Calculations on Si3H8_ad → SiH3SiH2_ad + SiH3_ad on Br-precovered NbSi2(10-12) (Si-term., 6.5 Br_ad/nm²) (1.53 nm² surface supercell) with rev-vdW-DF2 (remark: this method missed its lab check on clean surfaces' barriers; the surface itself rearranges; the layer rearranges into a higher form than its reference, and a lower one may exist; an adsorbed state may be short-lived; only an estimate, as no saddle converged) yield an E_TS − E(separately adsorbed products) of 2.61 eV.
With r2SCAN+rVV10//rev-vdW-DF2, we obtain for the Si3H8* → SiH3SiHSiH3* + H* step on NiSi(111) with Ni/Si termination and a dmap precoverage of 1.9 nm⁻² (1.54 nm² cell, dmap: 1-dimethylamino-2-propoxide) (remark: the same calculation in rev-vdW-DF2 missed its lab check on clean surfaces' barriers; the layer rearranges into a lower form than its reference; the layer has a lower arrangement that the search missed) an E_TS − E(separately adsorbed products) of 1.58 eV.
With r2SCAN+rVV10//rev-vdW-DF2, we obtain for HCOOH* dissociation into HCO* and OH* on Mo(110) with 7.1 preadsorbed CO per nm² (1.12 nm² surface supercell) (remark: the same calculation in rev-vdW-DF2 missed its lab check on clean surfaces' barriers; the layer rearranges into a higher form than its reference, and a lower one may exist) an E_TS − E(separately adsorbed products) of 2.13 eV.
Calculations on CH3CH2I(ads) → C2H5(ads) + I(ads) on MeCp-covered Rh(111) (1.9 MeCp/nm²) (1.57 nm² surface supercell) with RPBE//rev-vdW-DF2 yield an E_TS − E(separately adsorbed products) of 1.75 eV.
Calculations on BH3* + F* → BH2* + HF* over Ru(0001) at an F precoverage of 11.8 per nm² (1.02 nm² surface supercell) with rev-vdW-DF2 (remark: this method missed its lab check on clean surfaces' barriers; an adsorbed state may be short-lived; only an estimate, as no saddle converged) yield an E_TS − E(separately adsorbed products) of 2.42 eV.
Calculations on the reaction SiH3CH3* → CH3* + SiH3* on Si-terminated Mo3Si(110) precovered with 17.7 F per nm² (1.35 nm² cell) with RPBE//rev-vdW-DF2 (remark: the surface itself rearranges; the layer rearranges into a higher form than its reference, and a lower one may exist; only an estimate, as no saddle converged) yield an E_TS − E(separately adsorbed products) of 0.96 eV and a transition-state energy relative to the gas-phase reactant of 4.68 eV.
With optB88-vdW//rev-vdW-DF2, we obtain for the reaction SiH4* → SiH3* + H* on Co/Si-terminated CoSi(100) precovered with 1.9 (EtCp) per nm² (1.56 nm² surface supercell) (remark: the same calculation in rev-vdW-DF2 missed its lab check on clean surfaces' barriers; the saddle has no imaginary mode on a rigid slab; the saddle is mainly another motion than the bond's breaking) an E_TS − E(separately adsorbed products) of 0.34 eV and a transition-state energy relative to the gas-phase reactant of -1.06 eV.
Calculations on N2* → 2 N* on NH-precovered Ir(211) (9.1 NH/nm²) (1.09 nm² surface supercell) with r2SCAN+rVV10//rev-vdW-DF2 (remark: the same calculation in rev-vdW-DF2 missed its lab check on clean surfaces' barriers; the barrier may be too high, as the path starts above the reactants' lowest state) yield an E_TS − E(separately adsorbed products) of 0.96 eV, a transition-state energy relative to the gas-phase reactant of 2.06 eV and a transition-state energy relative to that on the clean surface, both referenced to the gas phase of 1.70 eV.
Calculations on the elementary step SiH2Cl2* → SiH2Cl* + Cl* on the Cl-precovered (8.7 per nm²) Si-terminated NiSi2(111) surface (1.15 nm² surface supercell) with RPBE//rev-vdW-DF2 (remark: the surface itself rearranges; the layer rearranges into a higher form than its reference, and a lower one may exist; the barrier may be too high, as the path starts above the reactants' lowest state) yield an E_TS − E(separately adsorbed products) of 1.24 eV.
With rev-vdW-DF2, we obtain for AlH(CH3)2* → Al(CH3)2* + H* on the Al-terminated RuAl(100) surface with 1.9 PF3/nm² preadsorbed (1.07 nm² surface supercell) (remark: this method missed its lab check on clean surfaces' barriers) an E_TS − E(separately adsorbed products) of 0.49 eV, a transition-state energy relative to the gas-phase reactant of -1.24 eV and a transition-state energy relative to that on the clean surface, both referenced to the gas phase of -0.34 eV.
Calculations on the surface reaction Si3H8(ad) → SiH3SiHSiH3(ad) + H(ad) on the Si termination of tetragonal WSi2(112) in the presence of preadsorbed Si (9.6 atoms per nm²) (1.24 nm² surface supercell) with r2SCAN+rVV10//rev-vdW-DF2 (remark: the same calculation in rev-vdW-DF2 missed its lab check on clean surfaces' barriers; the surface itself rearranges) yield an E_TS − E(separately adsorbed products) of 1.62 eV.
With optB88-vdW//rev-vdW-DF2, we obtain for the reaction Al(CH3)3* → Al(CH3)2* + CH3* on Al-terminated θ-CuAl2(001) precovered with 3.8 (Cp) per nm² (1.83 nm² surface supercell) (remark: the same calculation in rev-vdW-DF2 missed its lab check on clean surfaces' barriers; the surface itself rearranges; an adsorbed state may be short-lived; the barrier may be far too high, as the path may not begin at the reactant's lowest pose; the layer rearranges into a higher form than its reference, and a lower one may exist; the search may have missed a lower arrangement of the layer) an E_TS − E(separately adsorbed products) of 0.57 eV.